{"formula": "monoclinic gadolinium orthosilicate", "sg": "P2_1/c", "xc": "r2SCAN+rVV10", "bulk modulus [GPa]": 144}
{"formula": "trigonal Ba2YO3", "sg": "P-3m1", "xc": "r2SCAN+rVV10", "bulk modulus [GPa]": 102}
{"formula": "cubic Sm3Au3Sb4", "sg": "I-43d", "xc": "r2SCAN", "bulk modulus [GPa]": 85}
{"formula": "rhombohedral BiSc(BO3)2", "sg": "R-3", "xc": "r2SCAN", "bulk modulus [GPa]": 151}